TbTe(100) on SnS2(0001) by r2SCAN+rVV10 (remark: this method failed a lab check: work of separation) => work of separation per unit area 1.72 J m⁻²